Computed values

baddeleyite-type hafnium(IV) oxide, complex formed by Sr at the Hf position and Ta at the Hf position, charge 0, spin 1/2, about C1 symmetry, nucleus: Hf with 7 O at 2.02 to 2.46 Å, 2.03 Å from the atom with the most spin by r2SCAN on HSE06 geometries (remark: the isotropic part lacks core polarization) -> isotropic hyperfine coupling constant of ¹⁷⁷Hf -20.8 MHz, ¹⁷⁷Hf anisotropic hyperfine parameter b (A∥ = a + 2b) -0.80 MHz